First-principles data

When a surface N atom (bonded to 2 H and 2 Si; donating 2 H bonds to N; 1.4 Å below the adsorbate-free surface's top heavy atom) beside the adsorbed product of the step N-WCl4* + N2H4 → N-WCl3(NHNH2)* + HCl (earlier: WCl5 binds at N-H and loses Cl as HCl) on Si₃N₄(0001) (β phase, NH₂: 6.0 nm⁻², NH: 6.0 nm⁻²) (adsorbate coverage of 0.67 per nm²) is calculated with r2SCAN on r2SCAN+rVV10 geometries (remark: the product may have lower forms), the ground-state Bader charge of N is -1.85 e and the q_Bader(N) with the core hole (hole charge included) is -1.55 e.
We ran DFT (r2SCAN) on the beryllium-indium pair (Beᵢ–In_{Ga}) in wurtzite GaN (charge +2, atom: N with 1 Be at 1.63 Å, 3 Ga at 2.02 to 2.03 Å and 1 In at 2.21 Å, 1.6 Å from the defect) and found that its ground-state Bader charge of N is -1.84 e and its change in N Bader charge relative to the perfect crystal is -0.23 e.
We ran r2SCAN on r2SCAN+rVV10 geometries on a surface N atom (bonded to 2 Ta, and to P of the adsorbate; 0.9 Å above the adsorbate-free surface's top heavy atom) beside reacted PCl3 (split into P (on N and Ta) and 3 × Cl (on Ta)) on clean, distorted cubic TaN(100) surface (adsorbate coverage of 0.65 per nm²) (remark: the thin slab distorts; the surface is metastable, as it has a lower form; other products may be lower) and found that its ground-state Bader charge of N is -1.63 e and its q_Bader(N) with the core hole (hole charge included) is -1.39 e.
When an N atom (in C4H12NSi; bonded to 2 C and Si, and to Ti of the surface) of the adsorbed product of the step SiH2(NEt2)2 → SiH2(NEt2)* + NEt2* on clean TiN(100) (adsorbate coverage of 0.86 per nm²) is calculated with r2SCAN on r2SCAN+rVV10 geometries (remark: the program warned about the relaxation's electronic state; the product may have lower forms), the ground-state Bader charge of N is -1.53 e.
When an N atom (bonded to H and 2 C, and to Hf of the surface) of intact adsorbed HNMe2 on hydroxylated (001) surface of monoclinic HfO₂ with 7.6 bridging OH groups per nm² (adsorbate coverage of 0.95 per nm²) is calculated with r2SCAN on r2SCAN+rVV10 geometries, the ground-state Bader charge of N is -1.20 e, the q_Bader(N) with the core hole (hole charge included) is -1.21 e and the adsorbate Bader electron gain in the core-hole state (overstates charge transfer) is 0.16.
We ran DFT (r2SCAN) on the vacancy-calcium pair (V_{N}–Ca_{Al}) in wurtzite AlN (No. 186) (charge state +2) and found that its mean Bader charge on 3 N atoms at 2.7 Å from the defect centre is -2.30 e, its mean Bader charge on 2 Al atoms at 2.8 Å from the defect centre is 2.31 e, its QTAIM charge of a single N atom 2.9 Å away from the defect centre is -2.40 e, its QTAIM charge of a single Al atom 2.9 Å away from the defect centre is 2.36 e, its mean Bader charge on 4 N atoms at 3.2 Å from the defect centre is -2.40 e and its mean Bader charge on 2 Al atoms at 3.3 Å from the defect centre is 2.40 e.
When Si on B's site next to a vacancy of N in h-BN (P63/mmc) (at the measured lattice, charge -2) is calculated with DFT (r2SCAN), the QTAIM charge of a single N atom 1.9 Å away from the defect centre is -2.21 e, the QTAIM charge of a single B atom 1.9 Å away from the defect centre is 0.80 e, the QTAIM charge of a single B atom 2.0 Å away from the defect centre is 0.80 e, the QTAIM charge of a single N atom 2.0 Å away from the defect centre is -2.20 e, the QTAIM charge of a single B atom 2.3 Å away from the defect centre is 1.70 e and the mean Bader charge on 2 B atoms at 2.7 Å from the defect centre is 2.21 e.
When an N atom (bonded to 2 C and Sn, and to Si of the surface) of intact adsorbed Sn(NMe2)4 on α-cristobalite SiO₂(101) slab with a surface F density of 4.9 atoms/nm² (adsorbate coverage of 0.61 per nm²) is calculated with r2SCAN on r2SCAN+rVV10 geometries, the ground-state Bader charge of N is -1.33 e, the q_Bader(N) with the core hole (hole charge included) is -1.24 e and the adsorbate Bader electron gain in the core-hole state (overstates charge transfer) is 0.13.